Crystal; Theory; Calculated energy band gap [eV]
MgCu2-type ErAl2; PBE+U; 0.00